Within DFT-PBEsol, Co₂NiGe₂ [R3m, no. 160] is found to have a lowest zone-center optical phonon frequency (negative if imaginary) of 133.3 1/cm. Li₄RaSb₂ [R-3m, no. 166] (-1% equibiaxial strain in (0001)) was studied in hybrid DFT (HSE06), where its lowest zone-center optical phonon frequency (negative if imaginary) equals 60.47 1/cm. ordered Sr₀.₈Ba₀.₂S [I4/mmm, no. 139] was studied in r2SCANh, where its theoretical direct gap E_g,dir equals 3.364 eV. Within BLYP, BaNa2La [P4/mmm] is found to have a lowest zone-center optical phonon frequency (negative if imaginary) of 34.84 1/cm.